ScPtP [Pnma, #62] (r²SCAN meta-GGA geometry, axes labelled c, a, b from longest to shortest) was studied in LAK (remark: its Fermi surface is small, so slight doping could change this greatly), where its ballistic conductance per area (across the (001) plane) equals 0.0426 ×10¹⁵ S/m², its ballistic conductance per area (across the (100) plane) equals 0.0400 ×10¹⁵ S/m², its ballistic conductance per area (across the (010) plane) equals 0.0528 ×10¹⁵ S/m², its ballistic conductance per area (across the (110) plane) equals 0.0503 ×10¹⁵ S/m², its ballistic conductance per area (across the (101) plane) equals 0.0394 ×10¹⁵ S/m² and its ballistic conductance per area (across the (011) plane) equals 0.0509 ×10¹⁵ S/m².